First-principles data

[HSE03] Al2Ni(100) surface [#139], 4.0 Å thick film: density of states within about 0.2 eV of the Fermi energy = 0.524 states/eV per atom